Calculated properties

1. Fe₅Rh₂Pt [I4/mmm]: r2SCAN meta-GGA magnetization M 2.27 μ_B/atom
2. YMg₂CuAu₄ [R3̄m]: r2SCAN meta-GGA ρλ along the worst axis 18.0 ×10⁻¹⁶ Ω m²
3. CaLaBr₄ [C2/c]: r2SCAN+rVV10 perceptual lightness L* 47, a* 6, b* value 9, CIELAB chroma C* 11
4. Sr₂Ag₂Sn₃ [C2/m]: r2SCAN meta-GGA volume 27.4 Å³ per atom